DFT results

1. Ti$_2$MoB$_4$ [Imm2, no. 44]: r2SCAN cell volume per atom 9.5 A^3/atom